Fr4RbHg3F12 (Im-3m) by r2SCAN -> rms displacement along one axis at 0 K (Fr) 0.045 Å, rms displacement along one axis at 0 K (Rb) 0.045 Å, rms displacement along one axis at 0 K (Hg) 0.035 Å, rms displacement along one axis at 0 K (F) 0.086 Å